{"formula": "Mg4Rh3Ag", "sg": "I4/mmm", "xc": "r²SCAN", "shear modulus [GPa]": 57.7, "Young's modulus [GPa]": 148, "Poisson ratio": 0.28, "density [g/cm³]": 6.95, "hydrostatic bulk modulus [GPa]": 112, "universal anisotropy index": 0.34}